[r2SCAN+rVV10] amorphous SiOCN with 11 at.% H (Si40O40N18C10H14 model), one Xe atom, site: bottleneck of one cell, ring atoms: 11 Si, 2 C, 2 N, 7 O, center to nearest atom of undisturbed glass: 2.32 Å, closest contact: Xe–H 2.56 Å (remark: not checked against measurements; the glass is a bond-switching model): activation energy for permeation, from the gas phase to the top of the easiest path through the glass = 1.07 eV, percolation barrier for diffusion through the glass, measured from the deepest site = 1.47 eV, ΔE_ZPE for the barrier to permeation = 0.01 eV
[detailed balance with unit sticking on r2SCAN+rVV10//rev-vdW-DF2] cyclic adsorbate cyclo[CH2CH2CH2CH2CH2CH2] on a Mo(321) slab (remark: the same calculation in rev-vdW-DF2 missed its lab check on binding energies): common logarithm of the desorption rate coefficient k_des in s⁻¹ at 200 °C = 6.9, common logarithm of the desorption rate coefficient k_des in s⁻¹ at 300 °C = 8.4, common logarithm of the desorption rate coefficient k_des in s⁻¹ at 400 °C = 9.4